DFT results

[binary-encounter-Bethe (BEB) theory on Hartree-Fock orbitals with an ωB97M-V threshold] gaseous Hf(O)H, name: hydridooxohafnium (remark: not checked against measurements; Hartree-Fock's electronic state may differ from DFT's): electron-impact total ionization cross section (TICS) at 8 eV = 0.113 Å², electron-impact total ionization cross section (TICS) at 10 eV = 0.527 Å², electron-impact total ionization cross section (TICS) at 12 eV = 0.916 Å², electron-impact total ionization cross section (TICS) at 15 eV = 2.06 Å², electron-impact total ionization cross section (TICS) at 20 eV = 3.68 Å², electron-impact total ionization cross section (TICS) at 30 eV = 5.45 Å²
[rev-vdW-DF2//r2SCAN+rVV10] bare (110) face of tungsten, reaction PhCOOH → C7H5O2* + H* (by C-H scission; PhCOOH = benzoic acid), 1.13 nm² surface unit cell (remark: r2SCAN+rVV10 missed its lab check on barriers): reaction barrier from the adsorbed state = 0.93 eV, energy of the transition state with respect to the separated reactants = -2.83 eV
[DD-PBE0] H_i defect in amorphous In-Ga oxide, cation ratio In:Ga = 1:1, average over sites (remark: a learned potential made the glass; not checked against measurements): Em,min for one proton hop to another O, q = +1 = 0.74 eV
[rev-vdW-DF2] solid Hf(C5H4tBu)2Cl2, molecular crystal, space group P21, 2 formula units per primitive cell, hypothetical packing copied from the Ti analogue: D_calc = 1.840 g cm⁻³, unit-cell length along the unique axis = 12.803 Å
[rev-vdW-DF2//r2SCAN+rVV10] crystalline Cu (space group Fm-3m), etch reaction Cu(s) + Htfac(g) → Cu(tfac)(g) + 0.5 H2(g) (tfac = trifluoroacetylacetonate) (remark: only r2SCAN+rVV10 has a lab check's verdict): overall reaction energy per atom removed = 2.18 eV
[LDA] (Gd, Nb) co-doped monoclinic Hf0.5Zr0.5O2 (P21/c) with 12.5% Gd and 12.5% Nb on the cation sites, zero pressure, one Hf12Zr12Gd4Nb4O64 SQS (remark: not checked against measurements): tr(ε∞)/3 = 5.33
[r2SCAN+rVV10] Si28B6P4O75 model of BPSG with three B and two P for every 14 Si, reaction B-O + H2O → B-OH + H-O of one molecule with one B-O bond, at one 1.36 Å bond picked for a low product, with the attacked B bonded to 3 O, and the leaving O to 1 B and 1 Si at an angle of 149° to the bond, at the transition state (remark: the glass is a bond-switching model): imaginary frequency (rest of the glass fixed) = 1098 cm⁻¹, distance between the attacked B and the leaving O = 1.63 Å, distance between the attacked B and the O of the molecule = 1.55 Å, distance between the attacking molecule's oxygen and the transferring hydrogen = 1.23 Å, d(O_leaving–H_transferred) = 1.21 Å
[rev-vdW-DF2] SiHCH3 adsorbate on the Ni/Si-terminated NiSi(111) facet: net atoms-in-molecules (AIM) charge of the adsorbate = 0.14 e, adsorption-induced work function change at a coverage of one adsorbate per 1.16 nm² = -0.29 eV, top harmonic vibrational frequency of the adsorbed species = 3015 cm⁻¹
[HSE06 (partly with r2SCAN force constants) + T-matrix and Boltzmann transport] C (space group Fd-3m), Cd on C's site, charge -2, no free-carrier scattering, 1e20 defects/cm³ (remark: the same calculation in r2SCAN missed its lab check on dopants that give free carriers; from a small supercell, whose images affect the defect strongly): κL (300 K, boundary MFP 20 nm) = 62.8 W m⁻¹ K⁻¹, κL (300 K, boundary MFP 100 nm) = 167 W m⁻¹ K⁻¹, κL (300 K, boundary MFP 1000 nm) = 307 W m⁻¹ K⁻¹
[HSE06 ΔSCF] amorphous ZrO2 on amorphous Al2O3, Zr atom (bonded to 7 O at 2.02 to 2.43 Å; 0.4 Å into the amorphous ZrO2 from the interface) in a stack (remark: atoms' shifts narrowly missed their lab check; one small model of the interface): ΔBE(Zr 3d) vs. the amorphous ZrO2 interior mean = 0.41 eV
[r2SCAN + T-matrix and Boltzmann transport] 4H-SiC, Be at the C position (Be_C), 4H phase, Be displaced from the quasi-cubic C site into an interstitial-vacancy-like geometry, +4 charge state, 1×10²⁰ defects per cm³, without phonon-electron scattering, isotropic average (remark: this method missed its lab check on dopants that give free carriers; the defect's scattering is probably a little low): 200 K lattice thermal conductivity = 341 W m⁻¹ K⁻¹, 400 K lattice thermal conductivity = 136 W m⁻¹ K⁻¹, 600 K lattice thermal conductivity = 91.8 W m⁻¹ K⁻¹
[LAK ΔSCF on r2SCAN geometries] m-phase HfO2(010) film between TiN(001) contacts with 7.5 added oxygen atoms per square nanometer, O atom (bonded to 4 Hf at 2.13 to 2.37 Å; 2.0 Å from the defect's centre; 4.5 Å into the monoclinic HfO2(010) from the electrode's outer plane) at an O vacancy (4.4 Å into the monoclinic HfO2(010) from the electrode's outer plane) in a stack (remark: atoms' shifts narrowly missed their lab check; one small model of the interface; the shift's zero is unsure by a few tenths of an eV): BE(O 1s) − mean BE(O 1s in defect-free monoclinic HfO2(010), 3–5.5 Å from the metal) = 0.88 eV
[CCSD(T)//ωB97X-D3(BJ)] gas-phase ion-pair formation e⁻ + Mo(MeCp) → Mo⁺ + MeCp⁻ + e⁻ (remark: not checked against measurements): 0 K thermochemical limit for the reaction = 7.70 eV
[r²SCAN] a-InGaO (In:Ga = 3:1), O atom (bonded to 3 In and 1 Ga; to 2 In and 1 Ga without the defect; 3.46 Å from the defect) at interstitial H (charge -1; as H on metal; nearest metals In at 1.8 Å, In at 2.0 Å, Ga at 3.3 Å, Ga at 3.4 Å and Ga at 3.5 Å) (remark: such values missed their lab check; a learned potential made the glass; usually not the lowest form at this charge; includes a lasting rearrangement of the glass): ¹⁷O quadrupole coupling C_Q (eQV_zz/h) = 2.39 MHz, ηQ = 0.55
[PBE0-D3(BJ) on r2SCAN+rVV10 geometries] hydrogenated amorphous silicon, with 10% H (modelled as H12Si108), reaction Si-H + HF → Si-F + H2 of one molecule with one Si-H bond, at one 1.5 Å bond picked as typical, with the attacked Si bonded to H at 1.50, Si at 2.35, Si at 2.36 and Si at 2.36 Å, and the leaving H to 1 Si (remark: the same calculation in r2SCAN+rVV10 missed its lab check on reaction energies; a learned potential made the glass; some cells of the glass have a lower form): net reaction energy (zero at infinitely separated molecule and glass, byproduct evolved as free gas, exothermic negative) = -0.77 eV
[HSE06 (partly with r2SCAN force constants) + T-matrix and Boltzmann transport] α-Ga2O3 (space group #167), Ge at the Ga position (Ge_Ga), q = +1, defect density 1×10²⁰ cm⁻³, without phonon-carrier scattering, orientational average (remark: the same calculation in r2SCAN missed its lab check on dopants that give free carriers; the defect's scattering is probably a little low): κL reduction at 300 K = 1.8 %, additional thermal resistivity at 300 K = 1.2 m K/kW